According to MEAM (force field), CoPd2 in C2/m has a bulk modulus B of 244 GPa.

At the DFT (LDA) level, Sn2Ge3Te5 in R3m shows a bulk modulus B of 43 GPa.

At the PET-OMat-S (machine-learned potential) level, MoTa7 in R-3m shows a bulk modulus B of 191 GPa.

At the SevenNet-0 (machine-learned potential) level, TaWMo3 in I4mm shows a bulk modulus B of 236 GPa.

According to PET-OMat-S (machine-learned potential), Pd5Sn in C2/m has a bulk modulus B of 154 GPa.

At the DFT (PBEsol) level, Al2As6BGa3 in C2 shows a bulk modulus B of 78 GPa.

At the EAM (force field) level, Mo8Ta3 in C2/m shows a bulk modulus B of 245 GPa.

At the PET-MAD-S 1.6 (machine-learned potential) level, AlAs4In7P4 in Pm shows a bulk modulus B of 62 GPa.

According to PET-OMat-S (machine-learned potential), Al2Ge3NiRu4 in Cm has a bulk modulus B of 193 GPa.

According to DFT (PBEsol), Co2Fe7 in P-3m1 has a bulk modulus B of 212 GPa.

According to MACE-MPA-0 (machine-learned potential), Au10PdW2Zn3 in Amm2 has a bulk modulus B of 134 GPa.

According to DFT (PBEsol), Cd2PbSe3 in C2/c has a bulk modulus B of 63 GPa.

According to DFT (r2SCAN), NaZn2AlSeS3 in Cm has a bulk modulus B of 60 GPa.

According to hybrid DFT (HSE06), Cs2MgI4 in I4/mmm has a bulk modulus B of 12 GPa.

According to DFT (PBEsol), NbW2Mo3 in Cmmm has a bulk modulus B of 277 GPa.

At the SevenNet-l3i5 (machine-learned potential) level, MnMo5Nb6 in Immm shows a bulk modulus B of 204 GPa.

According to DFT (PBEsol), CoFe5 in P2/m has a bulk modulus B of 205 GPa.

At the DFT (PBEsol) level, Cu6Ga6Zr in Immm shows a bulk modulus B of 134 GPa.

According to PET-OMat-S (machine-learned potential), Fe8Hf5In2Zr in C2/m has a bulk modulus B of 159 GPa.

At the DFT (PBEsol) level, BaIrP in Cmce shows a bulk modulus B of 90 GPa.

At the DFT (r2SCAN) level, AuPt4 in C2/m shows a bulk modulus B of 243 GPa.

At the vdW-DF2 level, CuF6KNaRb in F-43m shows a bulk modulus B of 47 GPa.

According to DFT (PBEsol), GdNi4Si in Cmmm has a bulk modulus B of 169 GPa.

According to PET-OMat-S (machine-learned potential), GaHf2Ni4Zn in P-3m1 has a bulk modulus B of 158 GPa.

At the DFT (r2SCAN) level, PbSe in P63/mmc shows a bulk modulus B of 50 GPa. Experimentally, PbSe (clausthalite, Fm-3m) has a bulk modulus of 54 GPa.

At the MACE-MPA-0 (machine-learned potential) level, Ni2Cu3Al5 in Cm shows a bulk modulus B of 127 GPa.

According to PET-MAD-S 1.6 (machine-learned potential), Ba6GaSb2 in P-62m has a bulk modulus B of 24 GPa.

According to MACE-MPA-0 (machine-learned potential), NiAgCu4 in P-3m1 has a bulk modulus B of 128 GPa.

According to DFT (r2SCAN), IrLa6O14Rh in C2/m (remark: doubtful) has a bulk modulus B of 124 GPa.

At the DFT (PBEsol) level, La3STe2 in P-3m1 shows a bulk modulus B of 69 GPa.

According to DFT (r2SCAN), As2Ga3P in C2/m has a bulk modulus B of 87 GPa.

At the DFT (PBEsol) level, MoNb2Ni in P4/mmm shows a bulk modulus B of 216 GPa.